When a bilayer of GaSe-type GaInSe2 (Se-In-Ga-Se from the bottom) on GaSe-type GaInSe2 (Se-Ga-In-Se from the bottom) in AbbA AccA stacking (stacking sequence read from the bottom up, capital letters denote anions) is calculated with optB86b-vdW (remark: not checked against measurements; sensitive to the choice of valence shells), the energy relative to AbbA BaaB stacking is 75.23 meV per unit cell and the interlayer spacing between the facing atomic planes is 3.738 Å. When a bilayer of GaSe-type GaInTe2 (Te-Ga-In-Te from the bottom) in AbbA AccA stacking (stacking sequence read from the bottom up, capital letters denote anions) is calculated with rev-vdW-DF2 (remark: not checked against measurements; sensitive to the choice of valence shells), the energy relative to AbbA BaaB stacking is 92.49 meV per unit cell and the interlayer spacing between the facing atomic planes is 4.163 Å.